compound  space group  case  method  remark  result
YSc₄In₂N₇  Cm, #8  -  LDA  -  electron effective mass 0.36 m_e
TlAuBi₂  P4/mmm, #123  -  PBE  -  ρ 12.26 g/cm3; average distance from each atom to its closest neighbor 3.381 Å; lattice parameter a 4.857 Å; c-axis length 4.705 Å; mean bond length between the Au site and its 12 nearest neighbours 3.399 Å
InGaO₃ II  -  -4.5% biaxial strain in the (11-20) plane, other dimensions held  LDA  -  direction-averaged hole mass m_h (harmonic mean) 1.557 m_e; elastic strain energy 72.16 meV per atom; direction-averaged in-plane stress σ_ip (positive for tension) -24.51 GPa
InF₃  R-3c, #167  -  PBEsol  -  electron effective mass 0.49 m_e
AgAu2  Cmcm  -  PBE  -  ΔE_f -0.05 eV per atom
HgZnS₂  P6₃mc, #186  -  PET-MAD-S 1.6 (machine-learned potential)  -  K_0 63 GPa
Zr2N2O  I4/mmm  -  PBEsol  -  G_H 38.66 GPa; isotropic Young's modulus in the Voigt–Reuss–Hill (VRH) scheme 107.2 GPa; highest phonon frequency at q = 0 for the cell used in the calculation 817.8 cm⁻¹; Poisson's ratio (Voigt–Reuss–Hill average) 0.386; v_L (polycrystal) 6.973 km/s; transverse sound velocity v_t of the polycrystalline aggregate 3.004 km/s
RuCoNi₂Si₈  P2/m, #10  -  PET-OMat-S (machine-learned potential)  without LO-TO splitting  highest-frequency Γ mode without LO–TO splitting 379 cm⁻¹
NaLaHf2O6  I-42m  -  BLYP  -  volume 14.0 Å^3/atom
Li₃MnO₃  P4₂/mnm, #136  -  PBE+U  -  highest spin magnetic moment among all atomic sites 3.800 μ_B
TiPdSi₂  Pmn2₁, #31  -  PBE  -  lattice parameter a 3.916 Å; length of lattice vector b 5.873 Å; c-axis length 5.083 Å; ρ 5.980 g/cm3; average distance from each atom to its closest neighbor 2.549 Å; shortest bond length from Ti to its first coordination sphere 2.608 Å
rock-salt LaS  Fm-3m  -  WC  -  near-Fermi-level density of states (DOS, window half-width ≈ 0.2 eV) 0.562 states/eV per atom; average v_F 7.029 10⁵ m/s; G_H 43.43 GPa; isotropic Young's modulus in the Voigt–Reuss–Hill (VRH) scheme 112.2 GPa; elastic tensor component C11 219.4 GPa; elastic tensor component C12 25.29 GPa